LiKSO4 (I-4); DFT-LDA (remark: doubtful: it includes the strain energy of another functional's geometry); E_f -2.21 eV per atom
Ba2CuZnGa2 (P-6m2); GGA-PBEsol; E_f -0.24 eV per atom
Ta2Ru2RhCo3 (C2/m); DFT-LDA; E_f -0.27 eV per atom
MgAgGaSe3 (Cm); PET-MAD-S 1.6 (machine-learned potential); E_f -0.82 eV per atom
HfPt3S8 (P-3m1); HSE06+D3(BJ); E_f -0.86 eV per atom
Ga5BN6 (P3m1); r2SCAN+SOC; E_f -0.56 eV per atom
K2SrSiO4 (I-42m); HSE06 hybrid DFT; E_f -2.40 eV per atom
Sc3Te (Cmcm); PET-OMAD-S (machine-learned potential); E_f -0.68 eV per atom
ScAgTe2 (R3m); rev-vdW-DF2; E_f -0.79 eV per atom
Ca2PdAgP2 (P-6m2); MACE-MPA-0 (machine-learned potential); E_f -0.87 eV per atom
Ge2BiSbSe5 (Cm); GGA-PBEsol; E_f -0.24 eV per atom
InAuI2 (C2/m); PBEsol+D3(BJ); E_f -0.38 eV per atom